First-principles data

SrMg2Al (Cmcm) / r²SCAN / field gradient Vzz (Sr): 4.67 ×10²¹ V/m² / field gradient's asymmetry (Sr): 0.68 / quadrupole coupling size (Sr): 34.4 MHz / highest NQR line (Sr): 5.52 MHz / field gradient Vzz (Mg): 0.57 ×10²¹ V/m² / field gradient's asymmetry (Mg): 0.29
InF (Pbcm) / r2SCAN+rVV10 / field gradient Vzz (In): -10.4 ×10²¹ V/m² / field gradient's asymmetry (In): 0.12 / quadrupole coupling size (In): 195 MHz / highest NQR line (In): 32.4 MHz / field gradient Vzz (F): 3.57 ×10²¹ V/m² / field gradient's asymmetry (F): 0.22